Simulation summary

The reaction HfCl4 → HfCl3* + Cl* at a full inhibitor layer of butanal (bound by butanal → C4H7O* + ½ H2; 5.6 per nm²), less one molecule per cell, on bare TiN(100) (1.78 nm² cell) was studied in optB88-vdW//r2SCAN+rVV10 (remark: not checked against measurements; from a constrained structure, not a true saddle; other bonds change too), where its transition-state energy relative to the separated reactants equals -0.50 eV and its TS energy on the inhibited surface relative to that on the uninhibited surface, each at its best site equals 1.34 eV.

Within r2SCAN + Kubo-Greenwood on PBEsol geometries, randomly distributed Pt vacancies in platinum silicide (Pnma, orthorhombic) (c = 3.0/100 per lattice site, or 6% relative to Pt sites only, static ions, directional average) (remark: not checked against measurements; the perfect host distorts too; part may come from the host's own distortion) is found to have a ρ<sub>0</sub> of 86.0 uOhm cm and a concentration-normalised residual resistivity of the defects of 29 μΩ cm per % of sites.

the reaction 6 Al(C2H5)3(g) + 1/2 [ScBr3]2(g) → Al3Sc(s) + 3 Al(C2H5)2Br(g) + 6 C2H4(g) + 6 C2H6(g) was studied in optB88-vdW//rev-vdW-DF2 (remark: this method missed its lab check, putting depositions too far uphill), where its electronic energy of reaction equals 1.12 eV, its Gibbs free energy change at 200 °C for gaseous reactants and products each at 1 bar equals -4.02 eV, its Gibbs free energy change at 300 °C for gaseous reactants and products each at 1 bar equals -5.03 eV and its Gibbs free energy change at 400 °C for gaseous reactants and products each at 1 bar equals -6.01 eV.

polar orthorhombic (Pca21) HfO2 with Y on 6.25% of the cation sites and compensating vacancies on 1.56% of the O sites (stress-free, one quasi-random Hf30Y2O63 cell, uniform polarization reversal with oxygen crossing the cation planes, through Pbcm) was studied in r2SCAN+rVV10 (remark: this method missed its lab check; real films switch at far lower fields), where its theoretical intrinsic coercivity from the steepest slope of the polarization-reversal path, forward equals 18.6 MV/cm and its backward-switching intrinsic E<sub>c</sub>, from the steepest gradient of the energy–polarization path equals 17.9 MV/cm.

A Zn atom (neighbours O at 1.90, 1.96 and 2.00 Å; H at 1.64 Å; nearest metal Zn at 2.70 Å; 1.64 Å from the defect) at an O vacancy holding one H (charge -1; as H on metal; the missing O was bonded to 1 In, 1 Ga and 2 Zn; nearest metals In at 1.7 Å, In at 2.1 Å, Zn at 2.2 Å, Ga at 2.7 Å and Zn at 3.2 Å) in amorphous In-Ga-Zn-O (In:Ga:Zn = 1:1:2) was studied in r²SCAN (remark: not checked against measurements; a learned potential made the glass; metals trap two of the electrons, and in HSE06 such forms are almost never as stable as charge +1; includes a lasting rearrangement of the glass; without the cell's charged background, about 0.2 eV higher per unit of positive charge; with the core hole its sign may differ), where its initial-state Zn 1s core-level shift (CLS) from the mean Zn binding energy in the defect-free film equals 0.27 eV and its initial-state Zn 1s core-level shift (CLS) from the same atom's binding energy in the pristine structure equals 0.09 eV.

The Si-Al pair (SiY–AlY) in cubic yttrium oxide (Ia-3, cubic) (charge -1, C1 symmetry, local vibrational mode: the highest of 5 found about its light atoms) was studied in RPBE at r2SCAN's lattice (remark: its lab check passed, but had no case like this; the structure may be metastable in r2SCAN), where its harmonic wavenumber equals 689 cm⁻¹.

Within ωB97X-D3(BJ), gaseous Si(SiH3)F3 (name: trifluoro(silyl)silane) is found to have a separation between the silicon atoms of 2.320 angstrom, a distance from central Si to ligand F of 1.588 angstrom, a F-Si-F angle (at the central atom) of 107 degrees and a F-Si-Si angle (at the central atom) of 112 degrees.

the reaction Ru(acac)2(CO)* → Ru(acac)2* + CO* on Ru(0001) (acac: acetylacetonate) was studied in rev-vdW-DF2 (remark: this method puts whole depositions too far uphill), where its reaction energy relative to isolated adsorbed species, without coadsorbate interactions equals -0.23 eV.

Within r²SCAN, an O atom (bonded to 2 In and 2 Zn; 2.75 Å from the defect) at an O vacancy (charge +2; the missing O was bonded to 2 In and 1 Zn; nearest metals Zn at 2.1 Å, In at 2.2 Å, In at 2.3 Å, In at 3.3 Å and Zn at 3.5 Å) in amorphous In-Ga-Zn oxide (In:Ga:Zn = 2:1:3) (remark: not checked against measurements; a learned potential made the glass; without the cell's charged background, about 0.2 eV higher per unit of positive charge; with the core hole its sign may differ) is found to have an initial-state O 1s core-level shift (CLS) from the mean O binding energy in the defect-free film of 0.18 eV and an initial-state O 1s core-level shift (CLS) from the same atom's binding energy in the pristine structure of 0.34 eV.

Within RPBE on r2SCAN geometries, Ni substituting for W (NiW) in tungsten disilicide (I4/mmm, tetragonal) (remark: not checked against measurements; may not be converged with the cell's size) is found to have a defect formation energy of dissolved Ni, chemical potentials fixed by bulk Ni and bulk W of 1.60 eV.

Within r²SCAN, interstitial Ar (Ar<sub>i</sub>) diffusion in m-zirconia (path: the lowest for long-range travel within one plane, charge 0) (remark: a rival form or path lies close; it may have changed its form; not checked against measurements) is found to have a hopping barrier for (001) biaxial strain of -2% of 2.656 eV.

dissociative electron attachment to gas-phase RuO<sub>2</sub>H<sub>2</sub> yielding RuO<sub>2</sub>H⁻ + H was studied in B2GP-PLYP-D3(BJ)//ωB97X-D3(BJ) (remark: not checked against measurements), where its thermochemical threshold E<sub>th</sub>(0 K) equals 0.29 eV.

Within PBEsol ΔSCF on r2SCAN+rVV10 geometries, a surface O atom (bonded to 2 Hf, and to Si of the adsorbate; level with the adsorbate-free surface's top heavy atom) beside intact adsorbed SiCl4 on bare monoclinic HfO2(-111) (coverage 0.76 per nm²) (remark: its lab check passed, but had no case like this; at best metastable, as a reacted form is lower) is found to have an O 1s core-level binding energy (CLBE, from the surface's pre-adsorption vacuum level, aligned to one measured peak) of 535.99 eV and a XPS chemical shift of O 1s from the substrate component of 0.34 eV.

one Co atom on a perfect, vacancy-free 1T-PtSe<sub>2</sub> ML sheet (freestanding) (relaxed adsorbed position, 48 atoms per periodic cell of the sheet) was studied in r2SCAN+rVV10 (remark: the spin state depends on the k-mesh), where its energy of the highest occupied state referenced to the atom-side vacuum level equals -4.66 eV and its lowest unoccupied level relative to vacuum on the atom side equals -4.38 eV.

An O atom (bonded to 1 In, 1 Ga and 1 Zn; 2.60 Å from the defect) at interstitial H (charge -1; as a hydroxyl; nearest metals Ga at 2.5 Å, Zn at 2.6 Å, Ga at 2.6 Å, In at 2.8 Å and Ga at 3.0 Å) in amorphous InGaZnO4 (cooled at 270 K/ps) was studied in r²SCAN (remark: such values missed their lab check; a learned potential made the glass; metals trap two of the electrons, and in HSE06 such forms are almost never as stable as charge +1; includes a lasting rearrangement of the glass), where its ¹⁷O quadrupole coupling C_Q (eQV_zz/h) equals 5.03 MHz and its quadrupolar asymmetry parameter η<sub>Q</sub> equals 0.73.

Within a mean-field microkinetic model on optB88-vdW//rev-vdW-DF2 (worse than guessing on published processes), MoSi<sub>2</sub> thermal ALD with alternating MoO<sub>2</sub>Br<sub>2</sub> and SiH<sub>3</sub>Cl pulses, MoO<sub>2</sub>Br<sub>2</sub> first, on Si-terminated tetragonal MoSi<sub>2</sub>(112) (doses: 10 Pa for 2 s then 100 Pa for 10 s, with 5 s purges) (remark: this model missed its lab check; some by-products' volatility is assumed; saturation is unsure, as dense layers rebuild the surface; no growth of MoSi2, with solid SiO2 favoured; that may be false, as this functional puts deposition too far uphill; not yet steady) is found to have a net GPC (Mo, 200 °C) of 0.00 atoms/nm² and a net GPC (Si, 200 °C) of 0.029 atoms/nm².